DFT results

According to r²SCAN, LiGaB₂O₅ in Ima2 has a hydrostatic piezoelectric coefficient of 2.6 pC/N, a least principal strain coefficient in a field along the polar axis of -1.8 pC/N, a largest piezoelectric shear coefficient of 16.9 pC/N and a largest coupling of a shear thickness vibration of 9.3 %.

According to r²SCAN, 27R-silicon carbide has a hydrostatic piezoelectric coefficient of 0.1 pC/N, a least principal strain coefficient in a field along the polar axis of -0.1 pC/N, a largest piezoelectric shear coefficient of 0.2 pC/N and a largest coupling of a shear thickness vibration of 0.0 %.

According to r²SCAN, barium sulfite (BaSO₃) in R3m has a hydrostatic piezoelectric coefficient of 21.8 pC/N, a least principal strain coefficient in a field along the polar axis of -6.7 pC/N, a largest piezoelectric shear coefficient of 31.8 pC/N and a largest coupling of a shear thickness vibration of 11.1 %.

At the r²SCAN level, CaMgZn₂O₄ in Cmc2₁ shows a hydrostatic piezoelectric coefficient of 1.9 pC/N, a least principal strain coefficient in a field along the polar axis of -13.4 pC/N, a largest piezoelectric shear coefficient of 32.5 pC/N and a largest coupling of a shear thickness vibration of 29.3 %.

At the r²SCAN level, tetragonal perovskite TiSnO₃ in P4mm shows a hydrostatic piezoelectric coefficient of 28.7 pC/N, a least principal strain coefficient in a field along the polar axis of -1.7 pC/N, a largest piezoelectric shear coefficient of 174.5 pC/N and a largest coupling of a shear thickness vibration of 53.5 %.

At the r²SCAN level, aluminum orthoborate (AlBO₃) in Cc shows a hydrostatic piezoelectric coefficient of 2.2 pC/N, a largest piezoelectric shear coefficient of 13.1 pC/N, a largest coupling of a shear thickness vibration of 13.0 % and a sensing figure of a clamped film of 20.7 GV/m.

At the r²SCAN level, Rb₃KBa₄Ti₄Nb₄O₂₄ in Cm shows a hydrostatic piezoelectric coefficient of 27.8 pC/N, a largest piezoelectric shear coefficient of 495.6 pC/N and a largest coupling of a shear thickness vibration of 87.4 %.

At the r²SCAN level, Sr2Nb2O7 in Cmc21 shows a hydrostatic piezoelectric coefficient of 6.9 pC/N, a least principal strain coefficient in a field along the polar axis of -11.4 pC/N, a largest piezoelectric shear coefficient of 28.0 pC/N and a largest coupling of a shear thickness vibration of 7.9 %.